{"compound": "Rb2CuF6", "space_group": "I4/mmm", "method": "r²SCAN", "decomposition energy per F2 released [eV per molecule]": 0.73, "relative mass loss Δm/m_0 for the first F2 release step [%]": 5.5}
{"compound": "CaAuF7", "space_group": "Imma", "method": "r²SCAN", "decomposition energy per F2 released [eV per molecule]": 1.02, "relative mass loss Δm/m_0 for the first F2 release step [%]": 10.3}
{"compound": "AgSnF6", "space_group": "P-1", "method": "r²SCAN", "decomposition energy per F2 released [eV per molecule]": 3.03, "relative mass loss Δm/m_0 for the first F2 release step [%]": 5.6}
{"compound": "DyCuF6", "space_group": "I4/m", "method": "r²SCAN", "decomposition energy per F2 released [eV per molecule]": 2.08, "relative mass loss Δm/m_0 for the first F2 release step [%]": 5.6}
{"compound": "CdCoF6", "space_group": "R-3", "method": "r2SCAN+U", "decomposition energy per F2 released [eV per molecule]": 0.57, "relative mass loss Δm/m_0 for the first F2 release step [%]": 6.7}
{"compound": "CaGdAgF6", "space_group": "P-6", "method": "r²SCAN", "decomposition energy per F2 released [eV per molecule]": 4.58, "relative mass loss Δm/m_0 for the first F2 release step [%]": 2.3}
{"compound": "CaAuF5", "space_group": "P-1", "method": "r²SCAN", "decomposition energy per F2 released [eV per molecule]": 3.30, "relative mass loss Δm/m_0 for the first F2 release step [%]": 17.2}
{"compound": "BaNiF6", "space_group": "R-3m", "method": "r²SCAN", "decomposition energy per F2 released [eV per molecule]": 2.38, "relative mass loss Δm/m_0 for the first F2 release step [%]": 6.1}